Simulation summary

[r2SCAN] tetragonal BaPd2InGa (space group P4/nmm): plasma energy ħω_p = 4.73 eV, rms Fermi velocity ⟨v_F²⟩^(1/2) = 6.06 ×10⁵ m/s, ρ_0 × λ = 14.0 ×10⁻¹⁶ Ω m², minimum plasma frequency = 3.72 eV, maximum plasma frequency = 5.16 eV, resistivity–mean free path product along the best axis = 11.3 ×10⁻¹⁶ Ω m²
[r2SCAN] tetragonal Ti2W2Mn (space group I4/mmm): plasma energy ħω_p = 4.90 eV, rms Fermi velocity ⟨v_F²⟩^(1/2) = 3.80 ×10⁵ m/s, ρ_0 × λ = 8.46 ×10⁻¹⁶ Ω m², minimum plasma frequency = 3.50 eV, maximum plasma frequency = 5.47 eV, resistivity–mean free path product along the best axis = 6.89 ×10⁻¹⁶ Ω m²
[r2SCAN] orthorhombic SrY2CrN4 (space group Cmcm): plasma energy ħω_p = 1.17 eV, rms Fermi velocity ⟨v_F²⟩^(1/2) = 2.02 ×10⁵ m/s, ρ_0 × λ = 77.9 ×10⁻¹⁶ Ω m², minimum plasma frequency = 0.38 eV, maximum plasma frequency = 1.45 eV, resistivity–mean free path product along the best axis = 52.1 ×10⁻¹⁶ Ω m²
[r2SCAN] tetragonal trinickel phosphide (space group P4_2/n): plasma energy ħω_p = 2.44 eV, rms Fermi velocity ⟨v_F²⟩^(1/2) = 2.04 ×10⁵ m/s, ρ_0 × λ = 18.0 ×10⁻¹⁶ Ω m², minimum plasma frequency = 1.96 eV, maximum plasma frequency = 3.18 eV, resistivity–mean free path product along the best axis = 10.6 ×10⁻¹⁶ Ω m²